DFT results

CTe2 (carbon ditelluride) in #60; vdW-DF3-opt2; hole effective mass (harmonic mean over directions) 0.488 m_0
C12H8N2Se4 in #2; mBEEF; hole effective mass (harmonic mean over directions) 1.440 m_0
C3H12GaN in #160, under an applied pressure of 6 GPa; HSE06+D3 (remark: doubtful); hole effective mass (harmonic mean over directions) 1.267 m_0
ZrSn4S4Se6 in #156; DFT (LDA); hole effective mass (harmonic mean over directions) 0.829 m_0
SnPtS4 in #156, biaxially strained by -1% in the (0001) plane; DFT (LDA); hole effective mass (harmonic mean over directions) 1.135 m_0
In2Te2ClBr in #8; MS-PBEl; hole effective mass (harmonic mean over directions) 0.997 m_0
C14H4Te12 in #4; rev-vdW-DF2; hole effective mass (harmonic mean over directions) 0.886 m_0
Mg4Zn3CdSe8 in #5; DFT-PBEsol; hole effective mass (harmonic mean over directions) 0.355 m_0